{"formula": "zinc-blende magnesium selenide", "case": "temperature: 300", "xc": "r2SCAN+rVV10", "lattice thermal conductivity in its best direction at 300 K by the Boltzmann equation in r2SCAN [W/(m K)]": 25.41, "mean lattice thermal conductivity with one isotope of each element at 300 K by the Boltzmann equation in r2SCAN [W/(m K)]": 27.95, "share of the heat-carrying phonons' scattering that is by four-phonon collisions at 300 K by the Boltzmann equation in r2SCAN [%]": 16.3, "free path beyond which half of the heat is carried at 300 K by the Boltzmann equation in r2SCAN [nm]": 83.5, "lattice thermal conductivity along a at 300 K by the Boltzmann equation in r2SCAN [W/(m K)]": 25.41, "lattice thermal conductivity along b at 300 K by the Boltzmann equation in r2SCAN [W/(m K)]": 25.41}